a-SiO2 (4.1 OH/nm²), inhibitor layer of HCOOH (bound by HCOOH + OH* → CHO2* + H2O), lateral cell area 1.45 nm², 0.7 molecules per square nanometre; r2SCAN+rVV10 (remark: one patch of a glass that a learned potential made; the slab has a lower form); mean d(O-Si) of the bonds to the surface 1.67 angstrom; average Bader charge on each molecule's largest adsorbed fragment -0.84 e; change in the cell's dipole moment from the uninhibited surface (positive if its positive end points outward) -0.11 e Å